Simulation summary

formula  space group  functional  result
CuNiCo₄  F4̄3m  DFT-PBEsol  elastic stiffness constant C44 90.99 GPa; largest on-site spin moment 1.749 Bohr magnetons; Voigt-Reuss-Hill Poisson ratio ν_VRH 0.332; aggregate compressional wave velocity V_P 5.827 km s⁻¹; aggregate shear-wave velocity V_S 2.923 km s⁻¹; θ_D from elastic constants 435.8 K
HgGa₄P₄Se  R3m  PET-MAD-S 1.6 (machine-learned potential)  elastic stiffness constant C44 34.14 GPa; Voigt-Reuss-Hill Poisson ratio ν_VRH 0.263; aggregate compressional wave velocity V_P 4.898 km s⁻¹; aggregate shear-wave velocity V_S 2.779 km s⁻¹; θ_D from elastic constants 330.0 K
NbV2C2  R-3m  MACE-MPA-0 (machine-learned potential)  elastic stiffness constant C44 84.88 GPa; Voigt-Reuss-Hill Poisson ratio ν_VRH 0.289; aggregate compressional wave velocity V_P 7.630 km s⁻¹; aggregate shear-wave velocity V_S 4.153 km s⁻¹; θ_D from elastic constants 617.6 K
MgAs₂  I4₁22  PET-OMAD-S (machine-learned potential)  elastic stiffness constant C44 20.87 GPa; maximum zone-centre vibrational frequency of the computational cell 296.1 cm-1; Voigt-Reuss-Hill Poisson ratio ν_VRH 0.328
BaYS2F  P4/mmm  PET-MAD-S 1.6+D3(BJ) (machine-learned potential)  elastic stiffness constant C44 22.54 GPa; Voigt-Reuss-Hill Poisson ratio ν_VRH 0.261; aggregate compressional wave velocity V_P 5.321 km s⁻¹; aggregate shear-wave velocity V_S 3.026 km s⁻¹; θ_D from elastic constants 344.2 K
Sc2NbSi2  P4/mbm  SevenNet-l3i5 (machine-learned potential)  elastic stiffness constant C44 63.02 GPa; Voigt-Reuss-Hill Poisson ratio ν_VRH 0.294; aggregate compressional wave velocity V_P 6.855 km s⁻¹; aggregate shear-wave velocity V_S 3.703 km s⁻¹; θ_D from elastic constants 467.2 K
Cs₃TlCl₄  I4/mmm  PET-OMat-S+D3(BJ) (machine-learned potential)  elastic stiffness constant C44 3.14 GPa; maximum zone-centre vibrational frequency of the computational cell 124.1 cm-1; Voigt-Reuss-Hill Poisson ratio ν_VRH 0.316; aggregate compressional wave velocity V_P 2.452 km s⁻¹; aggregate shear-wave velocity V_S 1.272 km s⁻¹; θ_D from elastic constants 123.9 K
LiVTe₂  P6₃/mmc  PET-OMat-S (machine-learned potential)  elastic stiffness constant C44 27.98 GPa; Voigt-Reuss-Hill Poisson ratio ν_VRH 0.239; aggregate compressional wave velocity V_P 3.540 km s⁻¹; aggregate shear-wave velocity V_S 2.073 km s⁻¹; θ_D from elastic constants 245.5 K
TiRhPt  P6₃/mmc  PET-MAD-S 1.6 (machine-learned potential)  elastic stiffness constant C44 39.57 GPa; Voigt-Reuss-Hill Poisson ratio ν_VRH 0.363; aggregate compressional wave velocity V_P 4.625 km s⁻¹; aggregate shear-wave velocity V_S 2.143 km s⁻¹; θ_D from elastic constants 292.9 K
BaMgPt₂In  I4̄m2  PET-MAD-S 1.6 (machine-learned potential)  elastic stiffness constant C44 31.43 GPa; Voigt-Reuss-Hill Poisson ratio ν_VRH 0.334; aggregate compressional wave velocity V_P 3.430 km s⁻¹; aggregate shear-wave velocity V_S 1.713 km s⁻¹; θ_D from elastic constants 200.2 K
BeCdZn2Te4  P-4m2  PET-OMat-S (machine-learned potential)  elastic stiffness constant C44 27.95 GPa; Voigt-Reuss-Hill Poisson ratio ν_VRH 0.284; aggregate compressional wave velocity V_P 3.657 km s⁻¹; aggregate shear-wave velocity V_S 2.008 km s⁻¹; θ_D from elastic constants 216.2 K
Zn₄SeTe₃  I4̄2m  PET-OMAD-S (machine-learned potential)  elastic stiffness constant C44 32.19 GPa; Voigt-Reuss-Hill Poisson ratio ν_VRH 0.300; aggregate compressional wave velocity V_P 3.832 km s⁻¹; aggregate shear-wave velocity V_S 2.047 km s⁻¹; θ_D from elastic constants 228.3 K